Formula; Symmetry; Case; Functional; Result
KLuF₄(112̄0) slab; R3̄m, #166; film thickness 5.8 Å; HSE06@PBE; computed direct band gap 8.972 eV
Al₃InAsSb₃; Pm, #6; -; GGA-PBEsol; "mass density 4.587 g/cm^3; mean NN distance 2.593 Å; length of lattice vector a 7.493 Å; cell length b 4.332 Å; c 7.516 Å; interaxial angle β in the conventional cell 109.3 °"
PdTaNbS6; -; neutral Pd-on-S antisite (site 1 of 6) in a sheet, 27-atom cell, from the pure elements; PET-OMat-S (machine-learned potential); formation enthalpy 1.92 eV
Pb₄SSe₂Te; Pmmm, #47; -; GGA-PBEsol; cell volume per atom 29.0 Å³ per atom
LaIrGe₃(100) slab; I4mm, #107; film thickness 8.9 Å; r²SCAN; density of states within about 0.2 eV of the Fermi energy 0.436 states/eV per atom
HfWN₂; P6̄m2, #187; Sn_W center, 1 of 9 replaced; PET-OMat-S (machine-learned potential); substitution energy 3.66 eV
CuPt-ordered Ga₂PAs(112̄0) slab; -; film thickness 6.0 Å; PBE0@PBE; E_vac − E_CBM 4.26 eV
BaCo₂As₂(101) slab; I4/mmm, #139; film thickness 3.7 Å; GGA-PBEsol; surface energy γ 1.10 J/m²